Computed values

| Crystal | Case | Method | Remark | Result |
|---|---|---|---|---|
| Si(100)-(2×1), with one F on each dimer atom | etch step (*Si)2(*SiF)SiF + HF(g) → (*Si)2SiF2 + *SiHF (HF breaking the Si-Si dimer bond; doped with P; P in place of a subsurface Si, two bonds from the site), 1.18 nm² cell | r2SCAN+rVV10 | a state is metallic, and so sensitive to the k-mesh | Si-F distance at the transition state (a bond that the reaction forms) 1.94 Å; Si-H distance at the transition state (a bond that the reaction forms) 2.08 Å; scissile F–H bond length in the transition structure 1.01 Å; TS bond distance of the Si–Si bond cleaved in the reaction 2.91 Å; lower bound on the magnitude of the TS imaginary frequency 398 cm⁻¹ |
| amorphous SiO2 surface with 4.1 fluorine atoms per square nanometer | etch step (*O)SiF3 + ClF3(g) → *OClF2 + SiF4(g) (ClF3 breaking the last Si-O back bond; once the site has reacted with 1 HF), initial coordination shell of the reacting Si: 3 F at 1.56, 1.57 and 1.57 Å plus 1 O at 1.61 Å, scissile bond 1.61 Å, supercell area 1.45 nm² | r2SCAN+rVV10 | one patch of a glass that a learned potential made; one site of one small amorphous model; the surface is metastable, as it has a lower form | Si-F distance at the transition state (a bond that the reaction forms) 1.68 Å; O-Cl distance at the transition state (a bond that the reaction forms) 2.03 Å; scissile F–Cl bond length in the transition structure 2.30 Å; scissile Si–O bond length in the transition structure 1.85 Å |